Computed values

Hg₂SiS₄ (101) (space group #121), 5.0 Å film by DFT (PBEsol) -> IP 6.27 eV
PtSn₂S₆ (space group #12), 2D sheet, 2 layers by r2SCAN+D3(BJ) -> mean nearest-neighbor separation 2.464 Å, height difference Δz between the highest and lowest atoms 8.775 Å, average interlayer spacing 5.785 Å
PtNi₃Ta₈ (space group #89) by DFT (r2SCAN) -> N(E) within ~0.4 eV of EF 0.795 states/eV per atom, shear modulus (VRH average) 103.4 GPa, isotropic Young's modulus in the Voigt–Reuss–Hill (VRH) scheme 270.6 GPa, alloy formation enthalpy from the I4/mcm parent compounds Ta₂Ni and Ta₂Pt -5.375 meV per atom, ν_VRH 0.309, longitudinal sound velocity vl (polycrystalline) 4.873 km/s
Tl2PdClBr3 (space group Amm2), neutral Br vacancy (site 2 of 2), 28-atom cell by DFT (r2SCAN) -> mean radial displacement of the defect's first coordination shell (positive outward) 0.189 Å, greatest distance moved by any host atom 0.300 Å
Al₃Ru₆NbTi₂ (space group #12), neutral vacancy on the Al sublattice (site 2 of 2), 24-atom cell by DFT (PBEsol) -> N(E) within ~0.4 eV of EF 0.797 states/eV per atom
Ir2RhPt (space group P4/mmm) by DFT (r2SCAN) -> unit cell dimension a 3.856 Å, c 3.854 Å
OsMgO₄, (010)-oriented film, about 13 Å thick ({110} on the underlying tetragonal axes), with S for the outermost O by DFT (PBEsol) -> vacuum work function 5.36 eV
LiPoO₂Br (001) (space group #11), 7.2 Å film by DFT (r2SCAN) -> electron affinity (EA) 3.99 eV
Pd₅Ti₂ (space group #2), neutral vacancy on the Pd sublattice (next to 8 Pd and 4 Ti), 28-atom cell, Pd-rich by hybrid DFT (HSE06) (remark: doubtful: it includes the strain energy of another functional's geometry) -> defect formation energy 2.22 eV
tin monosulfide (001) (space group #19), 19.4 Å film by WC -> electron affinity (EA) 3.79 eV; vs expt.: SnS (Pnma): electron affinity = 3.65 eV (single crystal, 300 K, XPS and IPES)
Bi₂Ni (110) (space group #205), 9.2 Å film by rev-vdW-DF2 -> N(E) within ~0.2 eV of EF 0.577 states/eV per atom
Y₄N₂STe₂ (space group #12) by WC -> mean atomic volume 23.3 Å^3/atom